{"formula": "Ruddlesden–Popper Sr3V2O7", "case": "As_O defect (site 2 of 3), 1/28 substitution", "xc": "HSE06 hybrid DFT", "remark": "doubtful: the cell isn't fully relaxed", "substitution energy E_sub [eV]": 1.06}
{"formula": "Ga6AlP3As4", "sg": "No. 44", "case": "Zn_Ga defect (site 1 of 6), 1/12 substitution", "xc": "HSE06 hybrid DFT", "computed largest eigenvalue gap in the neighborhood of the Fermi level [eV]": 1.735, "computed energy separation between the highest filled and lowest empty states [eV]": 0.000}
{"formula": "AuAg4In", "sg": "P3m1", "case": "(11-20) surface, 7.4 Å film", "xc": "HSEsol", "density of states within about 0.2 eV of the Fermi energy [states/eV per atom]": 0.277}
{"formula": "AgCu7", "sg": "No. 65", "case": "neutral Ag_Cu defect (site 3 of 3), 32-atom supercell, Cu-rich conditions", "xc": "AM05", "remark": "doubtful: it includes the strain energy of another functional's geometry", "formation energy E_f [eV]": -0.10}
{"formula": "Ta4CN", "sg": "C2/m", "case": "neutral N interstitial, 36-atom cell, from the pure elements", "xc": "r2SCAN+D3(BJ)-ATM", "remark": "doubtful: it includes the strain energy of another functional's geometry", "formation energy E_f [eV]": -1.30}
{"formula": "Zn5IrPd10", "sg": "No. 71", "xc": "DFT (PBEsol)", "V/N [Å³ per atom]": 14.1}
{"formula": "ordered InAs0.5Sb0.5", "sg": "No. 122", "case": "S_As defect, 1/8 substitution", "xc": "DFT-LDA", "computed energy separation between the highest filled and lowest empty states [eV]": 0.000}
{"formula": "Rb3NaW2O8", "sg": "P-3m1", "case": "S substituting for O (2-fold site), 1 in 24", "xc": "DFT (PBEsol)", "substitution energy E_sub [eV]": 2.43}
{"formula": "ScPd2In7(100)", "sg": "No. 139", "case": "4.5 Å thin film", "xc": "DFT-LDA", "work function [eV]": 4.27}
{"formula": "ZrNi2", "sg": "No. 227", "xc": "PET-OMat-S (machine-learned potential)", "heat of formation [eV/atom]": -0.43}
{"formula": "ordered Hg0.25Zn0.75Se(11-20)", "sg": "No. 156", "case": "4.1 Å thin film", "xc": "N12", "computed band gap [eV]": 2.35}
{"formula": "SrS2O6 (strontium dithionate)", "case": "Cl_S defect in a sheet, 25% Cl doping", "xc": "HSE06 hybrid DFT", "geometric thickness (center to center of the outermost atoms) [Å]": 4.037, "⟨dNN⟩ (dopant site, 3-fold coordination) [Å]": 1.474, "per-atom area change ΔA/A0 [%]": -4.508}
{"formula": "CsKPdH4(100)", "sg": "No. 119", "case": "6.1 Å thin film", "xc": "r2SCAN+D3(BJ)-ATM", "electron affinity χ [eV]": 1.10}
{"formula": "hexagonal lanthanum sesquioxide(10-11)", "case": "11.8 Å thin film", "xc": "rSCAN", "remark": "doubtful: it includes the strain energy of another functional's geometry", "surface energy γ [J m-2]": 1.33}
{"formula": "Ba3ZnN2O", "sg": "P4/mmm", "case": "P substituting for N, 1 in 8", "xc": "DFT (PBEsol)", "substitution energy E_sub [eV]": -0.20}
{"formula": "Pb4S2SeTe", "sg": "No. 2", "case": "neutral Va_Pb defect (next to 3 S and 3 Se), 32-atom cell, μi = μi(pure element)", "xc": "r2SCAN-L", "remark": "doubtful: it includes the strain energy of another functional's geometry", "formation energy E_f [eV]": 2.50}
{"formula": "CuZrP2", "sg": "P4/nmm", "xc": "HSE06 hybrid DFT", "computed band gap [eV]": 0.00}
{"formula": "WPd3", "sg": "I4/mmm", "case": "(100) surface, 5.8 Å film", "xc": "r2SCAN meta-GGA", "surface energy γ [J m-2]": 2.34}
{"formula": "MgTa4Rh5", "sg": "No. 123", "xc": "HSE06 hybrid DFT", "computed band gap [eV]": 0.00}
{"formula": "InGa7", "sg": "I4/mmm", "xc": "HSE06 hybrid DFT", "computed band gap [eV]": 0.00}
{"formula": "CaAg2Ga(100)", "sg": "No. 62", "case": "3.9 Å thin film", "xc": "r2SCAN meta-GGA", "computed band gap [eV]": 0.00}
{"formula": "GeGaSbSe", "sg": "No. 156", "xc": "r2SCAN+D3(BJ)", "V/N [Å³ per atom]": 27.3}
{"formula": "A15 Nb3Pt", "sg": "Pm-3n", "xc": "r2SCAN-L", "density of states within about 0.4 eV of the Fermi energy [states/eV per atom]": 1.113}
{"formula": "Cd5S2Se3", "sg": "Imm2", "case": "(100) surface, 8.5 Å film", "xc": "BEEF-vdW", "ionisation energy [eV]": 6.07}